1. missing O atom near the interface of amorphous Al₂O₃ with amorphous SiO₂, 1.7 Å into the amorphous SiO2 from interface 1: TASK (remark: one site in one model; a metastable level in HSE06; the same calculation in HSE06 missed its lab check) +2/+1 trap level above the valence band edge of amorphous Al₂O₃ 2.36 eV, +1/0 trap level above the valence band edge of amorphous Al₂O₃ 1.77 eV